First-principles data

compound	space group	theory	saturation magnetization [T]	P(EF) [%]
Ce2TeSe3	No. 28	r2SCAN+rVV10	0.15	6
WFe2Ni6	C2/m	DFT (r2SCAN)	0.82	-41